Simulation summary

Crystal & Space group & Case & Functional & Remark & Change in the relaxed work of separation per Ti atom (its segregation energy from the crystal to the new surface, negative if it embrittles) [eV] & Relative change in the relaxed work of separation (from the pure crystal's) [%] \\
\hline
Rh & Fm-3m & cleavage through a sheet of Ti on Rh sites in the (111) plane, 4.0 Ti per nm² or 1 per 4 primitive cells of the plane, neutral cell, cut between atomic planes 2.19 Å apart & r2SCAN & this method missed its lab check; r2SCAN probably overstates the clean faces' magnetism & 0.35 & 4.9 \\